scheelite-type LuVO4 in I41/a by HSE => formation energy -3.10 eV per atom